{"compound": "Ta₃MoO₈", "space_group": "Immm", "system": "20 GPa", "method": "r2SCAN", "magnetic moment [μB per atom]": 0.2}